First-principles data

diamond cubic elemental silicon in Fd-3m, Au_Si–C_Si complex, charge 0, spin 1/2, about Cs symmetry, nucleus: Au with 1 C at 2.23 Å and 3 Si at 2.47 to 2.52 Å, part of the defect, 2.52 Å from the atom with the most spin
functional: r2SCAN on HSE06 geometries
remark: transition-metal guests' couplings missed their lab check; the orbital term is left out, and may be large
isotropic part of the ¹⁹⁷Au hyperfine tensor: -47.4 MHz
axial hyperfine constant b of the ¹⁹⁷Au nucleus (where A∥ = a + 2b): 15.6 MHz